formula & space group & theory & remark & κ$_L$,c(300 K) [W/(m K)] \\
\hline
ordered In$_{0.2}$Al$_{0.8}$N & R3m & DFT-r2SCAN & doubtful: the k-mesh, or the interpolation on it, may be too coarse & 25.83 \\